NiFe2Cl6 (nickel iron chloride) in C2 | r2SCAN+U+rVV10 | density: 3.36 g/cm³ | decomposition energy ΔE_d (compound minus competing phases): 2 meV per atom